DFT results

r2SCAN on HSE06 geometries run on wurtzite AlN (P6_3mc), B atom occupying an Al lattice site next to a Sc atom occupying an Al lattice site (BAl–ScAl), charge +1, spin 1/2, about Cs symmetry, nucleus: N with 4 Al at 1.87 to 1.90 Å, 2.91 Å from the atom with the most spin, mean of 2 alike finished: ¹⁴N quadrupole coupling constant e²qQ/h = 0.17 MHz, local spin population from Voronoi analysis = 0.047 electrons